Formula & System & Theory & Remark & Result \\
\hline
low-density amorphous InGaZnO$_{4}$ (5.24 g/cm³) & O atom (of those within 4 Å) whose 1s level changes most at an O vacancy (charge 0) & LAK on r2SCAN geometries & such values missed their lab check; a learned potential made the glass; some sites aren't minima in HSE06; some sites include a lasting rearrangement of the glass & size of the quadrupole coupling C_Q of ¹⁷O (mean over the 5 sites where it's bonded to 1 In and 2 Ga) 4.57 MHz; size of the quadrupole coupling C_Q of ¹⁷O (mean over the 7 sites where it's bonded to 1 In, 1 Ga and 1 Zn) 4.08 MHz \\
SiOCH model surface of methylated a-SiO$_{2}$ (2.8 Si-CH$_{3}$/nm², 1.4 OH/nm²) & reaction O-H* + Hf(NO3)4 → O-Hf(NO3)3* + HNO3, 1.45 nm² cell, gas at 10 Pa & transition-state theory on rev-vdW-DF2//r2SCAN+rVV10 & this method missed its lab check on sticking probabilities; one patch of a glass that a learned potential made; other bonds change too; the product isn't quite the equation's; the saddle covers only an earlier part of the step; the slab may have a lower form & log10 of the net rate per site in s⁻¹, ignoring competing reactions (150 °C) 1.3; log10 of the net rate per site in s⁻¹, ignoring competing reactions (250 °C) 0.5; log10 of the net rate per site in s⁻¹, ignoring competing reactions (350 °C) 0.0; log10 of the net rate per site in s⁻¹, ignoring competing reactions (450 °C) -0.4 \\